## kesterite-type Cu2ZnSnS4(001) with a t-HfO2(001) overlayer, fit 2
r2SCAN+rVV10 with HSE06 band edges results
barrier height for holes going from HfO2 to Cu2ZnSnS4: -4.02 eV

## t-ZrO2(001) on top of trigonal CaSb2O6(10-12)
r2SCAN+rVV10 results
work of separation W_sep: 1.50 J/m^2
shortest film–substrate distance: 1.91 angstrom
interface dipole barrier: 0.364 eV